{"compound": "Am2(CN2)Cl2", "space_group": "C2/m", "method": "r2SCAN", "closest C–N contact distance [angstrom]": 1.23, "closest Am–N contact distance [angstrom]": 2.57, "closest Am–Cl contact distance [angstrom]": 2.97}